CrPt5(110) [P4/mmm], t_film = 7.7 Å; r2SCAN meta-GGA; work function φ: 5.25 eV
Zr5MoRh4(110) [P4/mmm], t_film = 9.3 Å; r2SCAN meta-GGA (remark: doubtful); density of states N(E) averaged over approximately E_F ± 0.2 eV: 0.719 states/eV per atom